r2SCAN+rVV10 with HSE06 band edges run on AlSr3As3 [Cmce, #64], interstitial strontium, in the growth regime where the defect forms most readily (remark: further charges may be stable) finished: formation energy with the Fermi level at midgap = 2.63 eV
r2SCAN with HSE06 band edges run on Cu2GaBS4 [I-4], Si on Ga's site, in the growth that favours it most finished: formation energy E_f of the defect with charge +1 for a Fermi level at the top of the valence band = -0.15 eV, formation energy E_f of the defect with charge 0 for a Fermi level at the top of the valence band = 2.10 eV, formation energy E_f of the defect with charge -1 for a Fermi level at the top of the valence band = 4.11 eV, formation energy E_f of the defect with charge -2 for a Fermi level at the top of the valence band = 7.14 eV, formation energy E_f of the defect with charge -3 for a Fermi level at the top of the valence band = 9.88 eV